{"formula": "AlZrMg₁₄", "sg": "Amm2", "case": "substitutional Ag on the Mg site (Ag(Mg)) (site 5 of 7), 1 in 28", "xc": "SOGGA", "substitution energy [eV]": -0.3}
{"formula": "Al₇Rh₂Ru₅", "sg": "P2/m", "case": "substitutional Si on the Al site (Si(Al)) (site 3 of 4), 1 in 14", "xc": "DFT (r2SCAN)", "substitution energy [eV]": -0.2}